Compound	Space group	Case	Method	Remark	Result
α-quartz silica	-	vacancy–P defect pair (V$_\text{O}$–P$_\text{Si}$), most stable geometry for each charge state	DD-r2SCAN	depends on the cell's size; not checked against measurements	Ω$_{rel}$ for q = -1 with E$_F$ at the valence-band maximum -3.9 Å³; ΔV$_{rel}$ (q = -1, E$_F$ = E$_C$) -24.6 Å³; strain derivative of the defect formation energy, dE_f/dε, for biaxial tension in the (001) plane, q = -1, E$_F$ at the VBM -68 meV/%; rate of change of the formation energy with uniaxial-stress tensile strain along [100], q = -1, Fermi energy at the valence band edge, lowest value over orientations -68 meV/%; formation energy change per unit tensile strain under [100] uniaxial stress, highest value over orientations, q = -1, E$_F$ at the valence band maximum 10 meV/%
beta-silicon nitride	-	substitutional Mg on the Si site, most stable geometry for each charge state	r2SCAN	not checked against measurements	relaxation volume ΔV$_{rel}$ of the 0 charge state 9.8 Å³
hafnium disilicide (HfSi$_2$)	Cmcm	substitutional Cl on the Si site, Si site, Wyckoff 4c, nearest neighbor Si, d$_{NN}$ = 2.39 Å	r2SCAN	-	relaxation volume in a 216-site supercell 7.6 Å³; minimum interatomic distance between the defect atom and Hf 2.61 Å; displacement of the Cl defect atom from its site center 0.48 Å; Bader charge on the Cl point-defect atom -0.88 e
magnesium oxide (MgO)	-	Na interstitial defect, in the lowest-energy configuration along its migration path	r2SCAN	a rival form or path lies close; not checked against measurements	Ω$_{rel}$ for q = +1 with E$_F$ at the valence-band maximum 20.3 Å³; ΔV$_{rel}$ (q = +1, E$_F$ = E$_C$) 30.1 Å³
aluminum nitride (AlN)	-	Cr interstitial defect, in the lowest-energy configuration along its migration path	PBEsol	not checked against measurements	relaxation volume ΔV$_{rel}$ of the 0 charge state 7.4 Å³
gallium nitride (GaN)	-	vacancy–Ge defect pair (V$_\text{N}$–Ge$_\text{Ga}$), most stable geometry for each charge state	r2SCAN	not checked against measurements	relaxation volume ΔV$_{rel}$ of the 0 charge state -0.9 Å³; dE_f/dε for biaxial strain in the (001) plane, tension positive, q = 0 237 meV/%; slope of defect formation energy vs. axial tensile strain, uniaxial stress in the [100] direction, q = 0 80 meV/%
HZO (HfZrO$_4$)	Pc	O self-interstitial, ordered alloy, lowest-energy configuration for each charge state	HSE06	not checked against measurements	relaxation volume ΔV$_{rel}$ of the 0 charge state 6.5 Å³; dE_f/dε for biaxial strain in the (001) plane, tension positive, q = 0 -39 meV/%; slope of defect formation energy vs. axial tensile strain, uniaxial stress in the [100] direction, q = 0 -19 meV/%
nickel monosilicide (NiSi)	Pnma	substitutional vanadium on the Si site	r2SCAN	it's magnetic in only some functionals	relaxation volume in a 192-site supercell 2.3 Å³; minimum interatomic distance between the defect atom and Ni 2.36 Å; displacement of the V defect atom from its site center 0.32 Å; Bader charge on the V point-defect atom 1.12 e; local magnetic moment of the V defect atom, positive when parallel to the cell's total moment 1.81 μ_B
theta-tantalum nitride	P$\bar{6}$m2	substitutional Fe on the Ta site	RPBE	not checked against measurements	trace of the relaxation volume tensor -2.8 Å³; on-site magnetic moment of the solute 2.6 μ_B; change in total magnetic moment due to the defect 2.9 μ_B; dE_f/dε for biaxial strain in the (001) plane, tension positive 28 meV/%; strain derivative of the defect formation energy under uniaxial tension along [100] 10 meV/%
theta-copper dialuminide	I4/mcm	substitutional Rh on the Cu site	r2SCAN	not checked against measurements	trace of the relaxation volume tensor 3.3 Å³; dE_f/dε for biaxial strain in the (001) plane, tension positive -26 meV/%; strain derivative of the defect formation energy under uniaxial tension along [100] -8 meV/%
cubic diamond (carbon)	-	H–vacancy defect pair (H$_\text{i}$–V$_\text{C}$), most stable geometry for each charge state	DD-r2SCAN	-	Ω$_{rel}$ for q = -1 with E$_F$ at the valence-band maximum 2.1 Å³; ΔV$_{rel}$ (q = -1, E$_F$ = E$_C$) 1.2 Å³; strain derivative of the defect formation energy, dE_f/dε, for biaxial tension in the (001) plane, q = -1, E$_F$ at the VBM -110 meV/%; rate of change of the formation energy with uniaxial-stress tensile strain along [110], q = -1, Fermi energy at the valence band edge, lowest value over orientations -85 meV/%; formation energy change per unit tensile strain under [110] uniaxial stress, highest value over orientations, q = -1, E$_F$ at the valence band maximum -24 meV/%
rutile germanium dioxide	P4$_2$/mnm	Ru interstitial defect, in the lowest-energy configuration along its migration path	PBEsol	a rival form or path lies close; not checked against measurements	Ω$_{rel}$ for q = +2 with E$_F$ at the valence-band maximum 20.1 Å³; ΔV$_{rel}$ (q = +2, E$_F$ = E$_C$) 36.6 Å³
baddeleyite (zirconia)	-	substitutional As on the O site, most stable geometry for each charge state	r2SCAN	not checked against measurements	Ω$_{rel}$ for q = +1 with E$_F$ at the valence-band maximum 15.9 Å³; ΔV$_{rel}$ (q = +1, E$_F$ = E$_C$) 16.0 Å³; strain derivative of the defect formation energy, dE_f/dε, for biaxial tension in the (001) plane, q = +1, E$_F$ at the VBM -218 meV/%; strain sensitivity of the charged-state formation energy at the VBM, q = +1, uniaxial tensile stress along [100], signed per unit tensile strain -145 meV/%
hafnium silicate (HfSiO$_4$)	I4$_1$/amd	Ga interstitial defect, in the lowest-energy configuration along its migration path	HSE06	not checked against measurements	Ω$_{rel}$ for q = +1 with E$_F$ at the valence-band maximum 12.2 Å³; ΔV$_{rel}$ (q = +1, E$_F$ = E$_C$) 16.1 Å³
tungsten (W)	-	substitutional Cd	r2SCAN	the same calculation in PBEsol missed its lab check	trace of the relaxation volume tensor 2.7 Å³; dE_f/dε for biaxial strain in the (110) plane, tension positive -63 meV/%; strain derivative of the defect formation energy under uniaxial tension along [100] -25 meV/%
wurtzite ZnO	P63mc	C on O's site next to a vacancy of O, in the lowest form on its migration path	PBEsol	a rival form or path lies close; not checked against measurements	relaxation volume ΔV$_{rel}$ of the 0 charge state 4.7 Å³
C54 TiSi2	Fddd	interstitial F, in the lowest form on its migration path	PBEsol	a rival form or path lies close; not checked against measurements	trace of the relaxation volume tensor 14.3 Å³
molybdenum (Mo)	-	substitutional Ta	RPBE	the same calculation in PBEsol missed its lab check	trace of the relaxation volume tensor 2.2 Å³; dE_f/dε for biaxial strain in the (110) plane, tension positive -38 meV/%; strain derivative of the defect formation energy under uniaxial tension along [100] -17 meV/%
titanium monosilicide (TiSi)	Pnma	off-center substitutional F at the Ti site	r2SCAN	another form has nearly the same energy	relaxation volume in a 192-site supercell 3.8 Å³; minimum interatomic distance between the defect atom and Si 1.76 Å; displacement of the F defect atom from its site center 1.30 Å; Bader charge on the F point-defect atom -0.95 e
ZrSiO4	I41/amd	F on O's site next to interstitial H, in its lowest form at each charge	HSE06	not checked against measurements	Ω$_{rel}$ for q = -1 with E$_F$ at the valence-band maximum 6.5 Å³; ΔV$_{rel}$ (q = -1, E$_F$ = E$_C$) 2.1 Å³
wurtzite beryllium oxide	P6$_3$mc	As interstitial defect, in the lowest-energy configuration along its migration path	PBEsol	a rival form or path lies close; not checked against measurements	Ω$_{rel}$ for q = -1 with E$_F$ at the valence-band maximum 27.8 Å³; ΔV$_{rel}$ (q = -1, E$_F$ = E$_C$) 20.1 Å³
IrAl	Pm$\bar{3}$m	substitutional W on the Al site	r2SCAN	-	relaxation volume in a 216-site supercell 7.8 Å³; minimum interatomic distance between the defect atom and Ir 2.61 Å; Bader charge on the W point-defect atom 1.23 e
aluminum (Al)	-	substitutional Sb	r2SCAN	the same calculation in PBEsol missed its lab check	trace of the relaxation volume tensor 12.1 Å³; dE_f/dε for biaxial strain in the (111) plane, tension positive -83 meV/%; strain derivative of the defect formation energy under uniaxial tension along [100] -24 meV/%
RuAl	Pm-3m	N trapped at a vacancy of Ru, N next to 2 Al and 3 Ru	r2SCAN	rough, from a coarse k-mesh	trace of the relaxation volume tensor 5.5 Å³
HfO2	Pca21	Mg on Hf's site next to N on O's site, in its lowest form at each charge	r2SCAN	not checked against measurements	Ω$_{rel}$ for q = +3 with E$_F$ at the valence-band maximum 6.9 Å³; ΔV$_{rel}$ (q = +3, E$_F$ = E$_C$) 12.2 Å³; strain derivative of the defect formation energy, dE_f/dε, for biaxial tension in the (001) plane, q = +3, E$_F$ at the VBM -99 meV/%; strain sensitivity of the charged-state formation energy at the VBM, q = +3, uniaxial tensile stress along [100], signed per unit tensile strain -54 meV/%
IGZO (InGaZnO$_4$)	P2/m	O self-interstitial, ordered cation sublattice, most stable configuration taken separately for each charge state	r2SCAN	not checked against measurements	Ω$_{rel}$ for q = +1 with E$_F$ at the valence-band maximum 13.4 Å³; ΔV$_{rel}$ (q = +1, E$_F$ = E$_C$) 16.5 Å³
scandium monosilicide (ScSi)	Cmcm	Sc vacancy	r2SCAN	-	relaxation volume in a 192-site supercell -1.4 Å³; separation between the vacancy center and the closest silicon atom 2.72 Å
gallium arsenide (GaAs)	-	N interstitial defect, in the lowest-energy configuration along its migration path	r2SCAN	this method missed its lab check	relaxation volume ΔV$_{rel}$ of the 0 charge state 11.3 Å³
silicon (Si)	Fd$\bar{3}$m	Si-site Te at the (111) ISF, net charge 0 e	r2SCAN (VASP)	-	relaxation volume far from the fault 10.7 Å³
rhombohedral perovskite lanthanum aluminate	-	oxygen–lanthanum divacancy (V$_\text{O}$–V$_\text{La}$), most stable geometry for each charge state	r2SCAN	rough, as the host's stress is far from linear; depends on the cell's size; not checked against measurements	Ω$_{rel}$ for q = +1 with E$_F$ at the valence-band maximum 2.1 Å³; ΔV$_{rel}$ (q = +1, E$_F$ = E$_C$) 1.2 Å³; strain derivative of the defect formation energy, dE_f/dε, for biaxial tension in the (001) plane, q = +1, E$_F$ at the VBM 73 meV/%; rate of change of the formation energy with uniaxial-stress tensile strain along [100], q = +1, Fermi energy at the valence band edge, lowest value over orientations -18 meV/%; formation energy change per unit tensile strain under [100] uniaxial stress, highest value over orientations, q = +1, E$_F$ at the valence band maximum 45 meV/%
Al2Y	Fd-3m	interstitial Cl	r2SCAN	-	relaxation volume in a 192-site supercell 27.2 Å³; minimum interatomic distance between the defect atom and Al 2.25 Å; Bader charge on the Cl point-defect atom -1.27 e
α-tantalum	-	substitutional Sb	r2SCAN	the same calculation in PBEsol missed its lab check	trace of the relaxation volume tensor 2.7 Å³; dE_f/dε for biaxial strain in the (110) plane, tension positive -32 meV/%; strain derivative of the defect formation energy under uniaxial tension along [100] -8 meV/%